Relaxed structures from a DFT study of these cases:
- a (111) superlattice of rock-salt MgO and ZnO; 2 and 1 cation planes in turn, stress-free
- wurtzite ZnO; stress-free

They can include metastable forms, forms that only their symmetry keeps from distorting, and reference structures, such as a clean host or a free molecule. Many lattices were held, and may come from another functional. Learned potentials proposed many of the starting structures, and made any amorphous part.

A crystal, started in the rock salt structure (Mg2ZnO3), relaxed in PBEsol with the lattice free:
{"group": "P-3m1", "cell": {"a": 2.995, "c": 7.304}, "sites": [["Mg", "2d", "1/3", "2/3", 0.1662], ["O", "1a", 0, 0, 0], ["O", "2d", "1/3", "2/3", 0.6714], ["Zn", "1b", 0, 0, 0.5]]}

A crystal, started in the rock salt structure (Mg2ZnO3), relaxed in r2SCAN+rVV10 with the lattice free:
{"group": "P-3m1", "cell": {"a": 2.981, "c": 7.283}, "sites": [["Mg", "2d", "1/3", "2/3", 0.1657], ["O", "1a", 0, 0, 0], ["O", "2d", "1/3", "2/3", 0.6724], ["Zn", "1b", 0, 0, 0.5]]}

A crystal, started in the rock salt structure (Mg2ZnO3), relaxed in LDA with the lattice free:
{"group": "P-3m1", "cell": {"a": 2.961, "c": 7.217}, "sites": [["Mg", "2d", "1/3", "2/3", 0.1662], ["O", "1a", 0, 0, 0], ["O", "2d", "1/3", "2/3", 0.6712], ["Zn", "1b", 0, 0, 0.5]]}
